Computed values

crystal; symmetry; case; theory; remark; result
LaZn3Ge (110) surface; Cmcm; -; r²SCAN; on (110), N next to La, H to La and Zn; "barrier to splitting adsorbed NH3 in r2SCAN 1.18 eV; barrier to splitting gaseous NH3 in r2SCAN 0.34 eV; transition-state energy for splitting NH3 in r2SCAN 0.339 eV"
ThFeCo4; P-6m2; (10-10) surface; r²SCAN; on the ThCo side of (10−10), N next to Th, H to Co and Th; "barrier to splitting adsorbed NH3 in r2SCAN 0.60 eV; transition-state energy for splitting NH3 in r2SCAN -0.265 eV"
ThZrBi (001) surface; I4/mmm; -; r²SCAN; on (001), next to Th; "barrier to splitting adsorbed NH3 in r2SCAN 0.84 eV; barrier to splitting gaseous NH3 in r2SCAN 0.15 eV; energy of NH3's fragments side by side in r2SCAN -1.94 eV; transition-state energy for splitting NH3 in r2SCAN 0.155 eV"
Ni3Cu4Zn (31-1) surface; C2/m; -; r²SCAN; on (31−1), next to Ni; "barrier to splitting adsorbed NH3 in r2SCAN 1.21 eV; barrier to splitting gaseous NH3 in r2SCAN 0.29 eV; transition-state energy for splitting NH3 in r2SCAN 0.289 eV"
Heusler Ni2TaGa (110) surface; -; -; r²SCAN; on (110), N next to Ta, H to Ni and Ta; "barrier to splitting adsorbed NH3 in r2SCAN 0.84 eV; energy of NH3's fragments side by side in r2SCAN -2.19 eV; transition-state energy for splitting NH3 in r2SCAN -0.669 eV"
Li2LaGe2 (112) surface; I4/mmm; -; r²SCAN; on (112), N next to La and Li, H to Ge and La; "barrier to splitting adsorbed NH3 in r2SCAN 0.59 eV; transition-state energy for splitting NH3 in r2SCAN -0.191 eV; energy of NH3's fragments side by side in r2SCAN -1.08 eV"
BaCuGa (110) surface; P213; -; r²SCAN; on (110), N next to Ba, H to Ba and Ga; "barrier to splitting adsorbed NH3 in r2SCAN 0.81 eV; barrier to splitting gaseous NH3 in r2SCAN 0.16 eV; energy of NH3's fragments side by side in r2SCAN -1.13 eV; transition-state energy for splitting NH3 in r2SCAN 0.162 eV"
Pr4SbTe3 (100) surface; I4/mmm; -; r²SCAN; on (100), N next to Pr, H to Pr and Sb; "barrier to splitting adsorbed NH3 in r2SCAN 1.74 eV; barrier to splitting gaseous NH3 in r2SCAN 0.85 eV; transition-state energy for splitting NH3 in r2SCAN 0.855 eV"
Hf4Co7Ge6 (211) surface; Im-3m; -; r²SCAN; on (211), N next to Hf, H to Co and Hf; "barrier to splitting adsorbed NH3 in r2SCAN 0.72 eV; energy of NH3's fragments side by side in r2SCAN -1.87 eV; transition-state energy for splitting NH3 in r2SCAN -0.749 eV"
HfCrSi; Pnma; (210) surface; r²SCAN; on (210), N next to Cr and Hf, H to Cr; "barrier to splitting adsorbed NH3 in r2SCAN 1.08 eV; transition-state energy for splitting NH3 in r2SCAN -0.231 eV"
Y2InSe (10-10) surface; P63/mmc; -; r²SCAN; on (10−10), N next to Y, H to In and Y; "barrier to splitting adsorbed NH3 in r2SCAN 0.86 eV; transition-state energy for splitting NH3 in r2SCAN -0.163 eV"
Ba5Zn5In (0001) surface; P-6m2; -; r²SCAN; on the Ba side of (0001), N next to Ba, H to Ba and In; "barrier to splitting adsorbed NH3 in r2SCAN 0.74 eV; barrier to splitting gaseous NH3 in r2SCAN 0.16 eV; energy of NH3's fragments side by side in r2SCAN -1.23 eV; transition-state energy for splitting NH3 in r2SCAN 0.161 eV"
Mn3GaC (100) surface; Pm-3m; -; r²SCAN; on the MnGa side of (100), N next to Mn, H to Ga; "barrier to splitting adsorbed NH3 in r2SCAN 1.50 eV; barrier to splitting gaseous NH3 in r2SCAN 0.33 eV; transition-state energy for splitting NH3 in r2SCAN 0.326 eV"
ZrMoMn; Cmcm; (110) surface; r²SCAN; on (110), N next to Mn and Zr, H to Mn; "barrier to splitting adsorbed NH3 in r2SCAN 1.15 eV; transition-state energy for splitting NH3 in r2SCAN -0.027 eV"
GdFeNi4 (10-10) surface; P-6m2; -; r²SCAN; on the GdNi side of (10−10), N next to Gd, H to Gd and Ni; "barrier to splitting adsorbed NH3 in r2SCAN 0.66 eV; energy of NH3's fragments side by side in r2SCAN -2.20 eV; transition-state energy for splitting NH3 in r2SCAN -0.172 eV"
Mg17Al11Sn (110) surface; Cm; -; r²SCAN; on the MgAl side of (110), next to Mg; "barrier to splitting adsorbed NH3 in r2SCAN 1.32 eV; barrier to splitting gaseous NH3 in r2SCAN 0.41 eV; energy of NH3's fragments side by side in r2SCAN -1.42 eV; transition-state energy for splitting NH3 in r2SCAN 0.406 eV"
Gd2Hg (110) surface; I4/mmm; -; r²SCAN; on (110), next to Gd; "barrier to splitting adsorbed NH3 in r2SCAN 0.68 eV; energy of NH3's fragments side by side in r2SCAN -2.20 eV; transition-state energy for splitting NH3 in r2SCAN -0.19 eV"
TiNb2C2 (013) surface; Fddd; -; r²SCAN; on (013), next to Nb; "barrier to splitting adsorbed NH3 in r2SCAN 0.66 eV; transition-state energy for splitting NH3 in r2SCAN -0.368 eV"
Sc5Te2; Cmcm; (010) surface; r²SCAN; on the second side of (010), next to Sc; "barrier to splitting adsorbed NH3 in r2SCAN 0.97 eV; barrier to splitting gaseous NH3 in r2SCAN 0.04 eV; energy of NH3's fragments side by side in r2SCAN -2.05 eV; transition-state energy for splitting NH3 in r2SCAN 0.044 eV"
GdNiGa2; Cmmm; (131) surface; r²SCAN; on (131), N next to Gd, H to Gd and Ni; "barrier to splitting adsorbed NH3 in r2SCAN 0.99 eV; transition-state energy for splitting NH3 in r2SCAN -0.061 eV"
Ta3GeC (130) surface; Cmcm; -; r²SCAN; on (130), next to Ta; "barrier to splitting adsorbed NH3 in r2SCAN 1.02 eV; energy of NH3's fragments side by side in r2SCAN -1.51 eV; transition-state energy for splitting NH3 in r2SCAN -0.138 eV"
Sc2In2S (10-14) surface; R-3m; -; r²SCAN; on (10−14), next to Sc; "barrier to splitting adsorbed NH3 in r2SCAN 0.98 eV; energy of NH3's fragments side by side in r2SCAN -1.77 eV; transition-state energy for splitting NH3 in r2SCAN -0.027 eV"
Sr3In3Al2 (010) surface; Cmcm; -; r²SCAN; on (010), N next to Sr, H to In and Sr; "barrier to splitting adsorbed NH3 in r2SCAN 1.14 eV; barrier to splitting gaseous NH3 in r2SCAN 0.38 eV; transition-state energy for splitting NH3 in r2SCAN 0.38 eV"
Sc3P2Se (10-12) surface; P-3m1; -; r²SCAN; on (10−12), N next to Sc, H to P and Sc; "barrier to splitting adsorbed NH3 in r2SCAN 1.40 eV; barrier to splitting gaseous NH3 in r2SCAN 0.34 eV; energy of NH3's fragments side by side in r2SCAN 0.23 eV; transition-state energy for splitting NH3 in r2SCAN 0.338 eV"